We ran r2SCAN+rVV10 on ZrUSe₄ (space group No. 12) and found that its unsigned on-site spin magnetic moment (U, w/ SOC) is 1.83 μB and its total spin mag. moment incl. SO coupling is 1.91 μB per formula unit. When Ga₅Co₆Nb (space group No. 65) is calculated with DFT (r2SCAN), the free-carrier plasma frequency is 3.46 eV, the Fermi-surface rms average of vF is 4.17 ×10⁵ m/s, the ρλ is 17.8 ×10⁻¹⁶ Ω m², the lowest plasma frequency ωp is 1.70 eV, the Drude plasma energy (maximum over directions) is 4.49 eV and the ρλ along the most favorable axis is 10.9 ×10⁻¹⁶ Ω m².